Calculated properties

## trigonal Al3GaIn2P6 in P3m1, Si replacing In (site 1 of 2), 1 in 6
DFT-HSE06 results
remark: doubtful: it includes the strain energy of another functional's geometry
substitution energy E_sub: 1.1 eV

## monoclinic SiGeS2 in C2
GW (G0W0 from r2SCAN) results
calculated band gap Eg: 1.3 eV

## trigonal RaAs2O6 in P-31m
DFT-PBEsol results
elastic-constant Debye temperature TD: 406.2 K

## tetragonal AuCo2S4 in I4_1/amd
AM05 results
electronic DOS in a window of about ±0.4 eV centered on the Fermi energy: 0.455 states/eV per atom

## trigonal MnTiTe4 in P-3m1
r2SCAN+rVV10 results
unit-cell parameter a: 3.834 Å
lattice parameter c: 12.78 Å

## rhombohedral CoIr2Ti4 in R-3m, (0001) surface plane, 13.8 Å film
HISS results
E_vac − EF: 3.2 eV

## tetragonal YC2, F replacing C, 1 in 16
r2SCAN+SOC results
electronic DOS in a window of about ±0.4 eV centered on the Fermi energy: 0.234 states/eV per atom

## tetragonal SnCu2Au2Sb in I4mm
DFT-r2SCAN results
unit-cell parameter a: 4.210 Å
lattice parameter c: 12.49 Å

## VMo4 in C2/m
PET-OMat-S (machine-learned potential) results
atomic volume: 15 A^3/atom

## orthorhombic Zn4AuPtLa2 in Amm2, Co replacing Pt, 1 in 4
MS-PBEl results
electronic DOS in a window of about ±0.4 eV centered on the Fermi energy: 0.538 states/eV per atom

## 6H-SiC in P6_3mc, Nb replacing Si (site 2 of 3), 1 in 24
r2SCAN+D3(BJ)-ATM results
cell spin magnetic moment: 0.938 μB
maximum local spin moment: 0.412 μB

## L12 Fe3Ga in Pm-3m, Zr substituting for Ga, 1 in 8
DFT-PBEsol results
electronic DOS in a window of about ±0.4 eV centered on the Fermi energy: 0.770 states/eV per atom
spin polarization P close to the Fermi level: -29.60 %
cell spin magnetic moment: 53.39 μB
maximum local spin moment: 2.321 μB

## triclinic Pt2VS4Te2 in P-1, neutral vacant Pt site, 36-atom cell, from the pure elements
vdW-DF results
remark: doubtful: it includes the strain energy of another functional's geometry
defect formation energy: 2.2 eV

## orthorhombic Mo4Nb3Ti in Pmmm, Ta replacing Nb (site 1 of 2), 1 in 12
MS-PBEl results
electronic DOS in a window of about ±0.4 eV centered on the Fermi energy: 0.954 states/eV per atom

## tetragonal ZnPdTi4 in P4/mmm
DFT-PBEsol results
atomic volume: 16 A^3/atom

## orthorhombic Pd12Sr in Immm, Ag replacing Pd (site 2 of 3), 1 in 24
DFT-r2SCAN results
substitution energy E_sub: -0.3 eV

## rhombohedral Ni9W4 in R-3m, (10-11) surface plane, 11.8 Å film
DFT-PBEsol results
E_surf: 2.9 J m⁻²

## orthorhombic SnTiS4 in Pnc2, Al replacing Sn, 1 in 4
GAM results
remark: doubtful: it includes the strain energy of another functional's geometry
substitution energy E_sub: 0.2 eV

## Ta5GaSi2 in Fmmm, Sn substituting for Ga, 1 in 4
DFT-HSE06 results
electronic DOS in a window of about ±0.4 eV centered on the Fermi energy: 0.234 states/eV per atom

## monoclinic Cu2Sb2S5 in C2/m, 2D form, 2 layers
optB88-vdW results
electronic DOS in a window of about ±0.2 eV centered on the Fermi energy: 0.547 states/eV per atom

## cubic LaMg4Sr in F-43m, neutral O interstitial, 24-atom cell
DFT-HSE06 results
electronic DOS in a window of about ±0.4 eV centered on the Fermi energy: 0.615 states/eV per atom

## monoclinic V2Mo2S3Se5 in Pm, Bi replacing vanadium (site 2 of 2), 1 in 4
r2SCAN+D3(BJ)-ATM results
electronic DOS in a window of about ±0.4 eV centered on the Fermi energy: 0.366 states/eV per atom
spin polarization P close to the Fermi level: -5.88 %
maximum local spin moment: 1.082 μB

## tetragonal GaCoMn in I4mm, (100) surface plane, 5.9 Å film
DFT-PBEsol results
⟨dNN⟩: 2.394 Å
z_max − z_min of the slab's atomic positions: 4.498 Å
shortest interatomic distance: 2.317 Å

## ZnSn4MgO6, neutral antisite Zn on the Sn sublattice (site 2 of 4) in a sheet, 36-atom cell
r2SCAN+D3(BJ) results
remark: doubtful
EA: 2.7 eV